First-principles data

GaAlP2 in R3m, rhombohedral, +0.75% equibiaxial strain in (0001) / N12 (remark: without LO-TO splitting) / highest-frequency Γ mode without LO–TO splitting 444 cm-1
MgAgZn2 in P4/mmm, tetragonal / SevenNet-0 (machine-learned potential) / VRH shear modulus G 9.77 GPa / isotropic Young's modulus in the Voigt–Reuss–Hill (VRH) scheme 27.82 GPa / C11 67.56 GPa / C12 57.18 GPa / C13 52.28 GPa / C33 87.79 GPa
In2MnZnF6 in Fm-3m, cubic / r²SCAN+rVV10 / volume per atom 14.3 Å^3/atom
Na2SnZrSe2S2 in P2/m, monoclinic / rSCAN (remark: doubtful: it includes the strain energy of another functional's geometry) / formation energy referenced to the P2/m phases of Na2SnZrSe4 and Na2SnZrS4 13.29 meV per atom
HfZr3O8 in I-42m, tetragonal / LDA (remark: doubtful: it includes the strain energy of another functional's geometry) / formation energy referenced to the P42/nmc phases of HfO2 and ZrO2 0.275 meV per atom
silica in Cc, monoclinic / PBEsol / K0 18 GPa; vs expt.: SiO2 (amorphous): bulk modulus 36.9 GPa
V4Co4SiGe3 in P-43m, cubic / PBEsol / softest optical mode frequency at q = 0 (negative if unstable) 150.2 cm-1
Sn3SeTe2 in P3m1 / r²SCAN / calculated VBM–CBM gap 0.30 eV
YZrB4 in P6/mmm, hexagonal, SL with (m, n) = (1, 1) / LDA+SOC / density of states within about 0.4 eV of the Fermi energy 0.245 states/eV per atom
ZrNbAl4 in F-43m, cubic / r²SCAN+rVV10 / enthalpy of formation -0.48 eV atom⁻¹
CsH2P in Cm, monoclinic / r²SCAN / mass per unit volume 3.058 g/cm3 / average nearest-neighbor distance 1.909 Å / a 5.924 Å / unit-cell parameter b 6.109 Å / length of lattice vector c 4.978 Å / interaxial angle β in the conventional cell 90.02 deg
Hg3Mg3Se5Te in P3m1, trigonal / LDA (remark: doubtful: it includes the strain energy of another functional's geometry) / enthalpy of formation -0.65 eV atom⁻¹
Y2InSbO7 in Ama2, orthorhombic, fixed Y2InBiO7 cell / DD-r²SCANH+SOC / calculated VBM–CBM gap 5.22 eV; vs expt.: unstrained Y2InSbO7 (pyrochlore, Fd-3m): optical gap 2.62 eV
TiNbGe in I4/mmm / HSE06 / enthalpy of formation -0.60 eV atom⁻¹
In3AlNAs3 in Cm, monoclinic, fixed In3AlNP3 cell / PET-OMat-S (machine-learned potential) (remark: without LO-TO splitting) / highest-frequency Γ mode without LO–TO splitting 494 cm-1
BaCu3O4 in Cmmm, orthorhombic / PBEsol (remark: without LO-TO splitting) / highest-frequency Γ mode without LO–TO splitting 553 cm-1